DFT results

neutral Ne atom interacting with a neutral Cl atom in vacuum, energetically lowest electronic state obtained
functional: scalar-relativistic r2SCAN
HOMO level at 0.4 Å separation: -4.17 eV
HOMO level at 0.45 Å separation: -4.47 eV
HOMO level at 0.5 Å separation: -4.10 eV
HOMO level at 0.6 Å separation: -3.97 eV
HOMO level at 0.7 Å separation: -3.92 eV
HOMO level at 0.8 Å separation: -3.72 eV

low-density a-InGaZnO4 (ρ = 5.24 g/cm³), Zn atom (bonded to 5 O; 2.50 Å from the defect) at interstitial H (charge -1; as a hydroxyl; nearest metals Zn at 2.5 Å, In at 2.7 Å, In at 2.9 Å, Zn at 3.0 Å and In at 3.4 Å)
functional: DFT (r2SCAN)
remark: such values missed their lab check; a learned potential made the glass; the structure isn't a minimum in HSE06; it may ionize in a larger cell; metals trap two of the electrons, and in HSE06 such forms are almost never as stable as charge +1
C_Q(⁶⁷Zn): -18.4 MHz
quadrupolar asymmetry: 0.86

initially clean monoclinic HfO2(-111) with 1.5 HBr per nm² adsorbed, 1.31 nm² surface cell
functional: r2SCAN+rVV10
mean Bader charge of added H bonded to 1 O: 0.60 e
r(H-O), average bond length for added H atoms bonded to 1 O: 0.963 Å

ZrO2 (polar orthorhombic, No. 29) doped with Y and Nb on 6.25% and 6.25% of the cation sites respectively, -2% biaxially strained (001) film, disorder represented by a single Zr28Y2Nb2O64 SQS, concerted polarization flip along the tetragonal pathway
functional: DFT (r2SCAN)
remark: the same calculation in r2SCAN+rVV10 missed its lab check; real films switch at far lower fields
homogeneous-switching coercive field from the path's steepest slope, forward: 9.5 MV/cm
intrinsic coercive field for backward switching, from the steepest slope of the energy path: 9.4 MV/cm